First-principles data

r2SCAN + spin-orbit coupling + Boltzmann transport with a constant mean free path gives α-hafnium (geometry optimized at the r²SCAN level) (remark: the same calculation in r2SCAN missed its lab check) a low-field Hall coefficient R0 for H ∥ a at T = 295 K of -2.19 ×10⁻¹⁰ m³/C, a 295 K low-field ordinary Hall coefficient (B along c, electrons negative, holes positive) of 0.305 ×10⁻¹⁰ m³/C and an orientationally averaged weak-field ordinary Hall coefficient at 295 K of -1.36 ×10⁻¹⁰ m³/C.
r2SCAN + spin-orbit coupling + Boltzmann transport with a constant relaxation time gives Bi₂AuLa (space group P4/nmm) (geometry optimized at the r²SCAN level) (remark: the same calculation in r2SCAN missed its lab check on Hall coefficients for a constant mean free path; without dispersion, so weakly bound layers or chains may lie too far apart; may not be converged; so anisotropic that a polycrystal's value can lie far from the mean) a low-field Hall coefficient R0 for H ∥ a at T = 295 K of -32.8 ×10⁻¹⁰ m³/C, a 295 K low-field ordinary Hall coefficient (B along c, electrons negative, holes positive) of -14.5 ×10⁻¹⁰ m³/C and an orientationally averaged weak-field ordinary Hall coefficient at 295 K of -26.7 ×10⁻¹⁰ m³/C.
r2SCAN + spin-orbit coupling + Boltzmann transport with a constant relaxation time predicts that Ir₃ZrB₄ (space group P6₃/m) (geometry optimized at the r²SCAN level) (remark: the same calculation in r2SCAN missed its lab check on Hall coefficients for a constant mean free path; so anisotropic that a polycrystal's value can lie far from the mean) has a low-field Hall coefficient R0 for H ∥ a at T = 295 K of -4.72 ×10⁻¹⁰ m³/C, a 295 K low-field ordinary Hall coefficient (B along c, electrons negative, holes positive) of 5.15 ×10⁻¹⁰ m³/C and an orientationally averaged weak-field ordinary Hall coefficient at 295 K of -1.43 ×10⁻¹⁰ m³/C.
r2SCAN + Boltzmann transport with a constant relaxation time predicts that C15 Ni₂Hf (geometry optimized at the r²SCAN level) (remark: this method missed its lab check on Hall coefficients for a constant mean free path; the mean Hall coefficient's sign depends on the scattering that is assumed) has a low-field ordinary Hall constant at 295 K (positive if hole-like) of 5.00 ×10⁻¹⁰ m³/C.
LAK + Boltzmann transport with a constant mean free path predicts that B33 PtZr (at the r2SCAN equilibrium geometry, lattice constants ordered a < c < b) (remark: the same calculation in r2SCAN missed its lab check; the lattice has imaginary phonons at 295 K in one or more functionals) has a low-field Hall coefficient R0 for H ∥ a at T = 295 K of -3.32 ×10⁻¹⁰ m³/C, a low-field Hall coefficient R0 for H ∥ b at T = 295 K of -3.80 ×10⁻¹⁰ m³/C, a 295 K low-field ordinary Hall coefficient (B along c, electrons negative, holes positive) of -1.37 ×10⁻¹⁰ m³/C and an orientationally averaged weak-field ordinary Hall coefficient at 295 K of -2.83 ×10⁻¹⁰ m³/C.
LAK + Boltzmann transport with a constant relaxation time gives Cu₄NaSb₂ (space group R-3m) (geometry optimized at the r²SCAN level) (remark: the same calculation in r2SCAN missed its lab check on Hall coefficients for a constant mean free path; the mean Hall coefficient's sign depends on the scattering that is assumed; so anisotropic that a polycrystal's value can lie far from the mean; numerically unsure, as it hardly conducts in one direction) a low-field Hall coefficient R0 for H ∥ a at T = 295 K of -2.08 ×10⁻¹⁰ m³/C, a 295 K low-field ordinary Hall coefficient (B along c, electrons negative, holes positive) of 4.40 ×10⁻¹⁰ m³/C and an orientationally averaged weak-field ordinary Hall coefficient at 295 K of 0.077 ×10⁻¹⁰ m³/C.
LAK + Boltzmann transport with a constant mean free path predicts that lithium-intercalated graphite (LiC₆) (geometry optimized at the r²SCAN level) (remark: the same calculation in r2SCAN missed its lab check; so anisotropic that a polycrystal's value can lie far from the mean) has a low-field Hall coefficient R0 for H ∥ a at T = 295 K of -3.86 ×10⁻¹⁰ m³/C, a 295 K low-field ordinary Hall coefficient (B along c, electrons negative, holes positive) of -0.028 ×10⁻¹⁰ m³/C and an orientationally averaged weak-field ordinary Hall coefficient at 295 K of -2.58 ×10⁻¹⁰ m³/C.
PBEsol + Boltzmann transport with electron-phonon scattering predicts that B2 AlOs (remark: the same calculation in r2SCAN missed its lab check on Hall coefficients for a constant mean free path) has a low-field ordinary Hall constant at 295 K (positive if hole-like) of 1.18 ×10⁻¹⁰ m³/C and a 295 K carrier Hall mobility (phonon scattering only) of 19 cm² V⁻¹ s⁻¹.
PBEsol + Boltzmann transport with a constant relaxation time gives NiScGe (space group Pnma) (r2SCAN-optimized geometry with lattice parameters b < a < c) (remark: the same calculation in r2SCAN missed its lab check on Hall coefficients for a constant mean free path; so anisotropic that a polycrystal's value can lie far from the mean) a low-field Hall coefficient R0 for H ∥ a at T = 295 K of 5.86 ×10⁻¹⁰ m³/C, a low-field Hall coefficient R0 for H ∥ b at T = 295 K of 1.24 ×10⁻¹⁰ m³/C, a 295 K low-field ordinary Hall coefficient (B along c, electrons negative, holes positive) of 2.17 ×10⁻¹⁰ m³/C and an orientationally averaged weak-field ordinary Hall coefficient at 295 K of 3.09 ×10⁻¹⁰ m³/C.
PBEsol + Boltzmann transport with a constant mean free path gives ZnBaSi (space group P6₃/mmc) (geometry optimized at the r²SCAN level) (remark: the same calculation in r2SCAN missed its lab check; the mean Hall coefficient's sign depends on the scattering that is assumed; so anisotropic that a polycrystal's value can lie far from the mean) a low-field Hall coefficient R0 for H ∥ a at T = 295 K of -16.4 ×10⁻¹⁰ m³/C, a 295 K low-field ordinary Hall coefficient (B along c, electrons negative, holes positive) of 6.83 ×10⁻¹⁰ m³/C and an orientationally averaged weak-field ordinary Hall coefficient at 295 K of -8.63 ×10⁻¹⁰ m³/C.
PBEsol + Boltzmann transport with a constant relaxation time predicts that AuLa (space group Cmcm) (at the r2SCAN equilibrium geometry, lattice constants ordered a < c < b) (remark: the same calculation in r2SCAN missed its lab check on Hall coefficients for a constant mean free path; the mean Hall coefficient's sign depends on the scattering that is assumed) has a low-field Hall coefficient R0 for H ∥ a at T = 295 K of -2.76 ×10⁻¹⁰ m³/C, a low-field Hall coefficient R0 for H ∥ b at T = 295 K of -2.87 ×10⁻¹⁰ m³/C, a 295 K low-field ordinary Hall coefficient (B along c, electrons negative, holes positive) of -2.06 ×10⁻¹⁰ m³/C and an orientationally averaged weak-field ordinary Hall coefficient at 295 K of -2.56 ×10⁻¹⁰ m³/C.
r2SCAN + Boltzmann transport with a constant relaxation time predicts that RuMo₂B₂ (space group Pnnm) (r2SCAN cell and atomic positions, with b > a > c) (remark: this method missed its lab check on Hall coefficients for a constant mean free path; the mean Hall coefficient's sign depends on the scattering that is assumed; so anisotropic that a polycrystal's value can lie far from the mean) has a low-field Hall coefficient R0 for H ∥ a at T = 295 K of -2.56 ×10⁻¹⁰ m³/C, a low-field Hall coefficient R0 for H ∥ b at T = 295 K of 0.698 ×10⁻¹⁰ m³/C, a 295 K low-field ordinary Hall coefficient (B along c, electrons negative, holes positive) of 0.476 ×10⁻¹⁰ m³/C and an orientationally averaged weak-field ordinary Hall coefficient at 295 K of -0.464 ×10⁻¹⁰ m³/C.
LAK + Boltzmann transport with a constant relaxation time predicts that BaCuSn2 (space group Cmcm) (r2SCAN structure, axes c < a < b) (remark: the same calculation in r2SCAN missed its lab check on Hall coefficients for a constant mean free path; so anisotropic that a polycrystal's value can lie far from the mean) has a low-field Hall coefficient R0 for H ∥ a at T = 295 K of 5.02 ×10⁻¹⁰ m³/C, a low-field Hall coefficient R0 for H ∥ b at T = 295 K of 0.079 ×10⁻¹⁰ m³/C, a 295 K low-field ordinary Hall coefficient (B along c, electrons negative, holes positive) of -0.358 ×10⁻¹⁰ m³/C and an orientationally averaged weak-field ordinary Hall coefficient at 295 K of 1.58 ×10⁻¹⁰ m³/C.
LAK + Boltzmann transport with a constant relaxation time predicts that ZrNi2Al5 (space group I4/mmm) (r2SCAN structure) (remark: the same calculation in r2SCAN missed its lab check on Hall coefficients for a constant mean free path; so anisotropic that a polycrystal's value can lie far from the mean) has a low-field Hall coefficient R0 for H ∥ a at T = 295 K of 2.22 ×10⁻¹⁰ m³/C, a 295 K low-field ordinary Hall coefficient (B along c, electrons negative, holes positive) of 0.169 ×10⁻¹⁰ m³/C and an orientationally averaged weak-field ordinary Hall coefficient at 295 K of 1.53 ×10⁻¹⁰ m³/C.
HSE06 + Boltzmann transport with a constant mean free path gives cubic ReO3 (space group Pm-3m) (r2SCAN structure) (remark: the same calculation in r2SCAN missed its lab check) a low-field ordinary Hall constant at 295 K (positive if hole-like) of -2.46 ×10⁻¹⁰ m³/C.
PBEsol + Boltzmann transport with a constant mean free path gives TaNiP (space group Pnma) (r2SCAN structure, axes b < a < c) (remark: the same calculation in r2SCAN missed its lab check) a low-field Hall coefficient R0 for H ∥ a at T = 295 K of 16.8 ×10⁻¹⁰ m³/C, a low-field Hall coefficient R0 for H ∥ b at T = 295 K of 26.4 ×10⁻¹⁰ m³/C, a 295 K low-field ordinary Hall coefficient (B along c, electrons negative, holes positive) of -14.0 ×10⁻¹⁰ m³/C and an orientationally averaged weak-field ordinary Hall coefficient at 295 K of 9.74 ×10⁻¹⁰ m³/C.